DFT results

Compound, Space group, Method, Bulk modulus [GPa]
monoclinic Ta₃MoNi₂B₄, "Cm, monoclinic", r2SCAN, 295